36H-SiC, +2.25% shear strain between [0001] and [11-20]
functional: GFN1-xTB (tight binding)
remark: doubtful
CBM effective mass: 0.75 mₑ
lab value: unstrained SiC (α, P63mc): electron mass 0.6 m_e (averaged effective mass)

Zr3TiSe8 (P-43m, No. 215)
functional: HSE06
remark: doubtful
CBM effective mass: 0.80 mₑ

Ba2BiTaO6 (Pmm2, No. 25), -1% uniaxial strain along [010]
functional: rSCAN
remark: doubtful
CBM effective mass: 1.14 mₑ

InGaF6 (R-3, No. 148)
functional: HSE06
CBM effective mass: 0.49 mₑ